Calculated properties

- purple plague (AuAl2) (No. 225): HSE computed VBM–CBM gap 0.00 eV [lab value: band gap 0 eV (a metal, no gap)]
- Ba2NiPtO6 (P3m1): WC computed VBM–CBM gap 0.82 eV
- CaC2 (I4/mmm): GW (G0W0@PBE) computed VBM–CBM gap 2.99 eV
- monoclinic Cu2SiS3 (No. 9), with the lattice vectors of Cu2SiSe3: HSE computed VBM–CBM gap 2.50 eV [lab value: unstrained Cu2SiS3 (phase not stated): band gap 2.56 eV]